Calculated properties

Formula & Space group & System & Functional & Remark & Result \\
\hline
CH2C(O)CHC(CH2)O* on Mo(111) & - & - & rev-vdW-DF2 & - & shortest C–Mo bond length between adsorbate and surface 2.30 Å; shortest O–Mo bond length between adsorbate and surface 1.98 Å; largest C-C bond length inside the adsorbate 1.47 Å; max. C-O bond length (adsorbate) 1.34 Å \\
bare Ru(0001) slab & - & C atom (in C8H20N2Si; bonded to 3 H and C; one of 4 alike) of reacted SiH2(NEt2)2 (split into C8H20N2Si (on Ru) and 2 × H (on Ru)), 0.63 nm⁻² coverage & RPBE ΔSCF on r2SCAN+rVV10 geometries & its lab check passed, but had no case like this; other products may be lower; a charge-transfer final state, so the main line may lie higher & binding energy Eb of the carbon 1s level with respect to the Fermi energy after calibration to one experimental line 284.99 eV \\
the gas-phase reaction Si(NMe2)3(OH) → Si(NMe2)3 + OH & - & - & PBE0-D3(BJ) & not checked against measurements & bond-breaking enthalpy at 298 K 533.9 kJ/mol; molar reaction entropy Δ_rS_m at 298 K and 1 bar 170 J/(mol K) \\
Cl occupying the oxygen site in a-InGaZnO4 cooled from the melt at 3 K/ps & - & oxygen site, original nearest neighbors: Zn 1.98 Å, In 2.15 Å, In 2.17 Å, In 2.19 Å & HISS & a learned potential made the glass; not checked against measurements; one site in one model; includes a lasting rearrangement of the glass & Ec − ε(+1/−1) -0.69 eV \\
free pair of neutral calcium and scandium atoms & - & lowest electronic state found, relative to the separated-atom limit & scalar-relativistic r2SCAN & not checked against measurements & pair potential V(r) at r = 0.2 Å 8120.9 eV; pair potential V(r) at r = 0.25 Å 5183.1 eV; pair potential V(r) at r = 0.3 Å 3411.8 eV; pair potential V(r) at r = 0.35 Å 2337.4 eV; pair potential V(r) at r = 0.4 Å 1651.4 eV; pair potential V(r) at r = 0.45 Å 1198.4 eV \\
Sr-substituted polar orthorhombic Hf0.5Zr0.5O2 with Sr on 6.25% of cation sites and 3.12% of the O sites vacant to compensate it & - & (111) thin film under +2% biaxial strain, one quasirandom Hf15Zr15Sr2O62 supercell & PBEsol & not checked against measurements; the polar phase is strongly distorted; the atoms moved further after the cell was relaxed, which leaves some stress & average high-frequency dielectric constant ε∞ 5.16 \\
gas-phase reaction MnCp(CO)2(OH2) → MnCp(CO)(OH2) + CO & - & - & r2SCAN-D4//PBE0-D3(BJ) & this method missed its lab check; a ground state's spin is unsure & bond-breaking enthalpy at 298 K 216.4 kJ/mol \\
W2CoB2 & Immm & r2SCAN structure, axes a < b < c & PBEsol + Boltzmann transport with a constant relaxation time & the same calculation in r2SCAN missed its lab check on Hall coefficients for a constant mean free path; the mean Hall coefficient's sign depends on the scattering that is assumed & ordinary Hall coefficient for B ∥ a and ωcτ ≪ 1 at 295 K (RH < 0 for electrons) 0.139 ×10⁻¹⁰ m³/C; normal Hall coefficient at 295 K (low field along b, negative for n-type conduction) -1.61 ×10⁻¹⁰ m³/C; low-field ordinary Hall coefficient RH at 295 K for B ∥ c 1.08 ×10⁻¹⁰ m³/C; directional mean of the ordinary Hall coefficient for ωcτ ≪ 1 at 295 K (RH < 0 for electrons) -0.132 ×10⁻¹⁰ m³/C \\